RbAl(SeO4)2 in P-3, No. 147 by AFQMC on cohesion (with the RPA's size correction) → atomisation energy per atom calculated with AFQMC 4.18 eV/atom, ratio of the correlation contribution to the total cohesive energy 51 %
Mn2Cu in I4/mmm, No. 139 by DFT-r2SCAN → shear modulus 61 GPa, modulus of elasticity 154 GPa
HfPdAuAl in F-43m, no spin by DFT-r2SCAN → bulk modulus 164 GPa
Li2NiFe2O5 in P-1, transition: Curie by HSE06 fit to orders → mean-field Curie temperature from HSE06 energy mapping 321 K, paramagnetic Curie temperature θp by energy-mapping analysis with HSE06 47 K, width of the magnon spectrum from mapping HSE06 energies of magnetic orders onto a spin model 113 meV, spin stiffness D (HSE06, fit to magnetic orderings) 64 meV Å²
CaIr5Si3 in P21/m by DFT-r2SCAN → density 13.17 g/cm3, signed distance to the hull of all other phases (positive above) 42 meV per atom, cohesive energy of the solid 6.53 eV/atom, electronic density of states at the Fermi level N(EF) 0.32 per eV per atom
Li2V2P6O18·14H2O in P1, No. 1 by r²SCAN+U (remark: the magnetic order is undecided) → largest local moment 2.29 Bohr magnetons, μ0M 0.11 T, energy of the lowest non-ferromagnetic order relative to the ferromagnetic state 0.0 meV per magnetic atom
Ga6B in P-1, No. 2 by DFT-r2SCAN → density 5.72 g/cm3, signed distance to the hull of all other phases (positive above) 79 meV per atom, cohesive energy of the solid 3.24 eV/atom, electronic density of states at the Fermi level N(EF) 0.17 per eV per atom
CaCu3Ge2V2O12 in Pn-3 by DFT-r2SCAN → shear modulus 127 GPa, modulus of elasticity 324 GPa